Within HSE06 hybrid DFT, interstitial oxygen near the interface between amorphous La₂O₃ and the underlying amorphous SiO₂ (4.4 Å into the amorphous La2O3 from interface 1, bonded to 2 La + 1 Si at charge +2, bonded to 2 La + 1 Si at charge -2, Fermi level at the VBM of amorphous La2O3, against O2 molecules) (remark: one site in one model; includes a wider rearrangement of the stack; the defect moves or rebonds away from this site; not checked against measurements) is found to have a formation energy (charge -1) of 2.20 eV.
the dissociation of adsorbed NH₂NH into adsorbed NHNH and H on Pt(111) was studied in rev-vdW-DF2, where its N-H distance in the transition state (breaking bond) equals 1.51 Å, its magnitude of the transition state's imaginary frequency (rigid slab) equals 1079 cm-1, its net Bader charge on the adsorbate in the transition state equals -0.11 e and its zero-point correction to the forward barrier equals -0.23 eV.
A regular Si-Si bond with added F (charge -1; 1.0 Å into the Si from the interface; nearest its centre are F at 0.4 Å, Si at 2.1 Å and O at 2.5 Å) in a stack of Si₄O₅N₂ on (001)-oriented Si was studied in PBEsol on HSE06 geometries (remark: atoms' shifts narrowly missed their lab check; one small model of the interface; atoms move off their sites; a bond of the stack has broken), where its initial-state Si 2p binding-energy shift caused by the defect (one atom 6.0 Å from the defect's centre) equals -0.21 eV.
Within ωB97X-D3(BJ), the product complex of the gas-phase protolysis Ta((CH3)3CN)(N(CH3)2)3 + HI → Ta((CH3)3CN)(N(CH3)2)2I + HN(CH3)2 (singlet) is found to have an entropy at 298 K and 1 bar relative to the separated reactants of -155.8 J/(mol K) and a total Hirshfeld charge on the first reactant's atoms of 0.15 e.
Within DD-RSH-CAM, In replacing Sb (InSb) in BiSbTe₃ [P2/m] (alloy with ordered site occupancies) (remark: this charge state isn't settled) is found to have a distance from the In atom to its nearest neighbour, Te (charge 0) of 2.96 Å, a displacement of the In atom from the lattice site (charge 0) of 0.04 Å, a distance from the In atom to its nearest neighbour, Te (charge -2) of 3.15 Å and a displacement of the In atom from the lattice site (charge -2) of 0.04 Å.
the dissociation of adsorbed (CH₃)₂NNH₂ into adsorbed CH₃N(CH₂)NH₂ and H on Co(0001) was studied in harmonic transition-state theory on rev-vdW-DF2 (remark: this method missed its lab check on barriers), where its log10 of the forward rate constant in s⁻¹ (200 °C) equals 5.8, its log10 of the forward rate constant in s⁻¹ (300 °C) equals 7.0, its log10 of the forward rate constant in s⁻¹ (400 °C) equals 7.9, its log10 of the backward rate constant in s⁻¹ (300 °C, per site at unit coverages) equals 4.9 and its log10 of the reaction probability per collision from the gas (300 °C) equals -0.2.
Within HSE06 on r²SCAN+rVV10 geometries, perovskite SrTiO3 with 2 Na for Sr and 2 Nb for Ti in 8 formula units (one quasi-random cell, stress-free) (remark: not checked against measurements) is found to have an energy relative to 0.75 perovskite SrTiO3 + 0.25 perovskite NaNbO3 of 48.3 meV per formula unit.
Au replacing Li (AuLi) in ferroelectric lithium tantalate was studied in HSE06 hybrid DFT (remark: spin-orbit coupling matters here, and is left out; less sure for a partly filled d or f shell; the host's gap is unsure), where its transition level above valence band (+4/+2) equals 1.82 eV, its transition level below conduction band (+4/+2) equals 3.61 eV, its transition level above valence band (+2/0) equals 2.23 eV and its transition level below conduction band (+2/0) equals 3.19 eV.
The Be–Be complex (BeAl–BeAl) in wurtzite aluminum nitride (charge -1, spin 1/2, about Cs symmetry, nucleus: Al with 4 N at 1.87 to 1.91 Å, 1.88 Å from the atom with the most spin, mean of 2 alike) was studied in HSE06 hybrid DFT (remark: the isotropic part lacks core polarization), where its principal ²⁷Al hyperfine value (smallest in size) equals -27.9 MHz, its principal ²⁷Al hyperfine value (middle in size) equals -30.8 MHz and its principal ²⁷Al hyperfine value (largest in size) equals -31.2 MHz.
the reaction of the F⁻ anion with Ti(OH)F₂–OTi(OH)₃ (model compound for TiO₂) that cleaves the Ti–O linkage in water (with 3 more explicit water molecules and 1 mol dm⁻³ etchant, entering group attaches to the metal first, not the most favourable route found) was studied in PBE0-D3(BJ)/SMD//B3LYP-D4 (remark: this method missed its lab check; rough, as a constrained structure stands in for a saddle; the metal has fewer neighbors than in many solids, so may react far more easily than its film; the metal may hold too few waters; ωB97M-V's barriers on metals are below measured ones; forms with a further bridge, which can be much lower, were left out), where its Gibbs energy barrier at 25 °C (largest rise from the reactants or any minimum reached first) equals 58.3 kJ/mol.
a Si vacancy near the interface of Al2O3 on 4H-SiC(0001) (5.9 Å into the 4H-SiC from interface 1, the Si face, (0001), of 4H-SiC against Al2O3, at a site bonded to 4 C) was studied in r2SCAN meta-GGA (remark: one site in one model; the same calculation in HSE06 missed its lab check), where its effective correlation energy U (charge -2) equals 0.31 eV and its effective correlation energy U (charge -3) equals 0.48 eV.
The Si–Ge complex (Siᵢ–Ge_Si) in diamond cubic silicon (total magnetization (μB): 1 for q = +1, 0 for q = 0, metastable minimum for q = 0) was studied in DD-r²SCAN (remark: one charge is never the lowest (negative U); it has rearranged away from the named sites), where its mass-weighted displacement ΔQ between the charge states (+1/0) equals 4.18 amu^½ Å and its largest displacement of an atom between the charge states (+1/0) equals 0.72 Å.